Calculated properties

We ran DFT (PBE) on Hf4Y2O11 (C2, No. 5) and found that its calculated band gap E_g is 4.07 eV.

When Mn5O10H2 (Cm, No. 8) is calculated with r2SCAN+U, the volume is 8.9 A^3/atom.

When Zn6Mg4Na3 (P6/mmm, No. 191) is calculated with r2SCAN meta-GGA, the volume is 19.3 A^3/atom.

When PbCdEu2 (Fm-3m, No. 225) is calculated with r2SCAN meta-GGA, the rigidity modulus is 21.5 GPa and the E-modulus is 54 GPa.

We ran HSE06 hybrid DFT on Ba2OClF (Cmme, No. 67) and found that its calculated band gap E_g is 4.71 eV.

When TaFeO4 (P-421m, No. 113) is calculated with r2SCAN+U, the E_form is -2.58 eV atom⁻¹.

When Ba2LiNaH6 (P4/mmm, No. 123) is calculated with r2SCAN meta-GGA, the E_form is -0.54 eV atom⁻¹.

When MgCoNi (Imma) is calculated with r2SCAN meta-GGA, the volume is 13.2 A^3/atom.